DFT results

monoclinic Bi₃Pd₆SbSe₄ (space group Cm)
functional: r²SCAN
remark: doubtful: it includes the strain energy of another functional's geometry
E_mix (ref. Pd₃Bi₂Se₂ and Pd₃Sb₂Se₂, both C2/m): -8.523 meV atom⁻¹